Q: What does r²SCAN give for MgHfIn2 [P4/mmm]?
A: The average volume per atom is 21 Å3/atom.

Q: What does r²SCAN give for Lu3AlO6 [R-3, #148]?
A: The D_calc is 8.64 g/cm3, the energy above the convex hull of competing phases is 37 meV/atom and the atomization energy per atom is 7.02 eV per atom.

Task: estimate the r²SCAN result for the (100) surface of LaTiO2N [I212121].
Answer: E_surf 1.4 J/m^2

Q: What does r²SCAN give for the BaRh2Si9 (021) surface [C2/c, #15]?
A: The E_surf is 1.2 J/m^2.

Task: estimate the r²SCAN result for NdZn3As3 [Ama2, #40] (remark: 4f moments left out).
Answer: total magnetic moment per atom 0.0 μB/atom

Q: What does r2SCAN+rVV10 give for the Ag8In7RhTe8Se8 (100) surface [C2, #5]?
A: The E_surf is 0.4 J/m^2.

Q: What does an optimally tuned hybrid with spin-orbit coupling give for Cu3PS4 [Pmn21]?
A: The calculated energy band gap is 2.4 eV.

Q: What does r²SCAN give for monoclinic double perovskite Sr2YNbO6?
A: The K_0 is 147 GPa.

Q: What does HSE06 give for Cd4Te3S [P-43m, #215]?
A: The p-type Fermi surface complexity factor calculated with the HSE06 hybrid functional is 1.9, the m_h* in the lightest direction (HSE06) is 0.60 m0, the m_h* in the heaviest direction (HSE06) is 0.60 m0, the minimum vertical separation between the two highest valence bands near the VBM (HSE06) is 0.00 eV, the assured N_v*K* for holes (HSE06) is 1.9 and the assured DOS mass m_d* for holes from HSE06 is 0.91 m0.

Q: What does an optimally tuned hybrid (PBE-based, with a spin-orbit correction) give for Na2PdSe2 [Cmc21, #36]?
A: The min. direct gap minus E_g (optimally tuned hybrid DFT) is 0.53 eV.

Q: What does r²SCAN give for Ca5Ge3O [I4/mcm, #140]?
A: The heat of formation is -1.2 eV per atom.

Q: What does r2SCAN0 give for Sr23CaHf4O32 [Cmmm, #65]?
A: The heat of formation is -3.2 eV per atom.